According to r²SCAN + Landauer transport, interstitial fluorine in the asymmetric Σ75 52.2° grain boundary (3 4̄ 0)/(2 1̄1 10) of body-centred cubic molybdenum (129 sites prescreened with a machine-learned potential, this one at rank 3 from the most stable, 0.67 solute atoms per square nanometre) (remark: this method missed its lab check on pure metals' clean boundaries) has a solute-induced increase in specific grain boundary resistance of 0.028 fΩ m², an area-specific resistance of 0.972 fΩ m², a 1 − T̄ for electrons incident from the (3 4̄ 0) grain (T̄ = mean transmission probability) of 53.7 %, a 1 − T̄ for electrons incident from the (2 1̄1 10) grain (T̄ = mean transmission probability) of 53.0 % and a conductance per area from the Landauer formula of 0.5490 ×10¹⁵ S/m².
According to r²SCAN + Landauer transport, Mg guest atoms at the symmetric (101̄1)[12̄10] tilt boundary of hcp Ru (replacing Ru, 2.53 solute atoms per nm²) (remark: this method missed its lab check on pure metals' clean boundaries; may not be converged) has a solute-induced increase in specific grain boundary resistance of 0.301 fΩ m², an area-specific resistance of 0.586 fΩ m², an average electron reflection coefficient of 48.7 % and a conductance per area from the Landauer formula of 0.8320 ×10¹⁵ S/m².
At the LAK + Landauer transport level, Cu substituting for Ru at the Σ3 (112)[1-10] symmetric tilt grain boundary in CsCl-type RuAl (4.59 solute atoms per nm²) (remark: the same calculation in r2SCAN missed its lab check on pure metals' clean boundaries; the solute changed the boundary's structure; may not be converged) shows a solute-induced increase in specific grain boundary resistance of 0.712 fΩ m², an area-specific resistance of 1.41 fΩ m², an average electron reflection coefficient of 65.8 % and a conductance per area from the Landauer formula of 0.4669 ×10¹⁵ S/m².
According to r²SCAN + Landauer transport, the Σ3 (112) symmetric tilt grain boundary about the [11̄0] axis in CsCl-type NiAl, with Mo substituting for Ni (solute coverage of 2.49 nm⁻²) (remark: this method missed its lab check on pure metals' clean boundaries; may not be converged) has a solute-induced increase in specific grain boundary resistance of 0.441 fΩ m², an area-specific resistance of 0.732 fΩ m², an average electron reflection coefficient of 43.4 % and a conductance per area from the Landauer formula of 0.5924 ×10¹⁵ S/m².